Computed values

Calculations on Li3Rh2Al4 [P-3m1] with r²SCAN yield an intensity reflection coefficient at 450 nm of 51 %, an intensity reflection coefficient at 550 nm of 54 %, an intensity reflection coefficient at 633 nm of 68 % and an intensity reflection coefficient at 650 nm of 71 %.